Computed values

With PBE+D3(BJ), we obtain for SnHfSe4 (space group P-3m1) a volumetric mass density of 6.781 g/cm3, an average nearest-neighbor distance ⟨d_NN⟩ of 2.695 angstrom, a length of lattice vector a of 3.771 angstrom, a c-axis length of 12.19 angstrom and a mean distance d_avg of the 6 nearest atoms from the Sn site of 2.711 angstrom.

With PBEsol, we obtain for Al3NiRhPt (space group P3m1) a volumetric mass density of 9.207 g/cm3, an average nearest-neighbor distance ⟨d_NN⟩ of 2.528 angstrom, a length of lattice vector a of 4.197 angstrom, a c-axis length of 5.175 angstrom and a mean distance d_avg of the 14 nearest atoms from the Pt site of 2.759 angstrom.

Calculations on PtIr (space group Cmmm) with r2SCAN yield a volumetric mass density of 21.27 g/cm3, an average nearest-neighbor distance ⟨d_NN⟩ of 2.672 angstrom, a length of lattice vector a of 2.672 angstrom, a lattice constant b of 4.765 angstrom, a c-axis length of 4.751 angstrom and a mean distance d_avg of the 10 nearest atoms from the Pt site of 2.717 angstrom.

Calculations on GeBiSbS4 (space group I-4m2) with PBE yield a volumetric mass density of 5.208 g/cm3, an average nearest-neighbor distance ⟨d_NN⟩ of 2.755 angstrom, a length of lattice vector a of 5.565 angstrom, a c-axis length of 10.95 angstrom and an average S-site bond length (first coordination sphere) of 2.774 angstrom.